Q: What does TM give for the (110) surface of Heusler HfNi2Al (space group Fm-3m) (4.3 Å film)?
A: The work function is 4.07 eV.

Task: estimate the DFT-r2SCAN result for SnNi₂Se₂S (space group C2/m).
Answer: volume 18.4 Å³ per atom

Task: estimate the TASK result for Li₂CrO₂F (space group P3̄m1) (remark: not the ground state).
Answer: largest spin moment on one atom 3.073 μB

Task: estimate the DFT-r2SCAN result for a sheet of Ge4SeSTe2 (remark: doubtful: it includes the strain energy of another functional's geometry).
Answer: formation energy -0.01 eV per atom

Q: What does DFT-PBEsol give for Mg₂ZnTe₃ (magnesium zinc telluride) (space group Cc)?
A: The calculated widest gap near the Fermi level is 1.923 eV and the calculated gap between filled and empty levels is 1.923 eV.

Task: estimate the r2SCAN-L result for a neutral Mn vacancy in MnBr2 (space group P63mc) (24-atom cell, Br-rich) (remark: doubtful: it includes the strain energy of another functional's geometry).
Answer: formation energy -0.76 eV

Q: What does SevenNet-0 (machine-learned potential) give for Ba₂Sc₂O₂Te₃ (space group C2/m)?
A: The formation energy is -2.18 eV per atom.

Q: What does vdW-DF3-opt2 give for the (100) surface of Y3Ni2Si2 (space group Immm) (10.0 Å film)?
A: The density of states within about 0.2 eV of the Fermi level is 0.873 states/eV per atom.

Task: estimate the vdW-DF3-opt1 result for V_In⁰ (site 2 of 6) in In₆TeS₂Se₃ (space group Cm) (36-atom simulation cell, with respect to the elemental phases) (remark: doubtful: it includes the strain energy of another functional's geometry).
Answer: formation energy 2.38 eV

Q: What does DFT-r2SCAN give for Ni_Rh⁰ (site 1 of 2) in RuRh₂NiAl₄ intermetallic (space group Amm2) (32-atom simulation cell, with respect to the elemental phases)?
A: The formation energy is 1.34 eV.

Q: What does HLE17 give for a (001) film of ScIrAl2 (about 14 Å thick (on the ordered crystal's own axes), with Ga for the outermost Al)?
A: The calculated band gap is 0.00 eV.

Task: estimate the r2SCAN+SOC result for a CsClF(110) slab (space group I4/mmm) (thickness t = 6.0 Å).
Answer: ionization energy 6.22 eV

Q: What does SCAN+rVV10 give for V_Ba⁰ in BaAgInP₂ (barium silver indium phosphide) (space group C2/m) (30-atom simulation cell, with respect to the elemental phases) (remark: doubtful: it includes the strain energy of another functional's geometry)?
A: The formation energy is 4.31 eV.

Task: estimate the DFT-HSE06 result for a slab model of the (101̄0) surface of MgRh₂ intermetallic (ca. 13 Å thick, outermost magnesium exchanged for aluminum).
Answer: work function 4.51 eV

Task: estimate the DD-RSH-CAM result for SrBi₂O₄ (strontium bismuth oxide) (space group C2/m).
Answer: calculated widest gap near the Fermi level 4.480 eV and calculated gap between filled and empty levels 4.480 eV

Q: What does DFT-PBEsol give for CdHgZn2Se4 (space group Pm)?
A: The density is 6.236 g/cm³, the mean distance to the nearest neighbour is 2.488 Å, the lattice constant a is 5.873 Å, the lattice constant b is 4.133 Å, the lattice constant c is 8.334 Å and the β of the conventional cell is 90.06 °.

Q: What does DFT-r2SCAN give for the (0001) facet of YPt₂Pd₃ intermetallic (space group R3̄m) (thickness t = 7.0 Å)?
A: The surface energy is 1.55 J/m².

Q: What does DFT-r2SCAN give for a neutral Co-on-Sc antisite in ScCoBN (space group P4/nmm) (32-atom cell)?
A: The density of states within about 0.4 eV of the Fermi level is 0.391 states/eV per atom, the spin polarisation near the Fermi level is -37.92 % and the largest spin moment on one atom is 2.159 μB.

Task: estimate the MS-PBEl result for a two-dimensional (2D) nanosheet of Sn₂HfF₈ (tin hafnium fluoride) (space group C2/m) (2L).
Answer: ionization energy 6.50 eV

Q: What does r2SCAN+rVV10 give for the (10-11) surface of Fe2CoNi2 (space group R-3m) (6.4 Å film)?
A: The work function is 4.65 eV.

Q: What does BEEF-vdW give for the (100) facet of Sc₂PdCu₂ intermetallic (space group P4/mbm) (thickness t = 13.7 Å)?
A: The work function is 3.30 eV.

Task: estimate the SevenNet-l3i5+D3(BJ) (machine-learned potential) result for Sr₄O₃F₂ (space group C2/m) (remark: without LO-TO splitting).
Answer: highest zone-center phonon 398 cm⁻¹

Task: estimate the DFT (LDA) result for the (010) facet of YNiZn₃ intermetallic (space group P2₁/m) (thickness t = 4.0 Å).
Answer: calculated band gap 0.00 eV

Task: estimate the optB88-vdW result for TiNbMo (space group P3m1).
Answer: calculated band gap 0.00 eV